monoclinic HfO2 (space group P2_1/c, No. 14), Al atom occupying a Hf lattice site adjacent to an In atom occupying a Hf lattice site; HSE; Eb (positive means attraction) for EF at midgap 0.02 eV; Eb (positive means attraction) for EF at the CBM 0.02 eV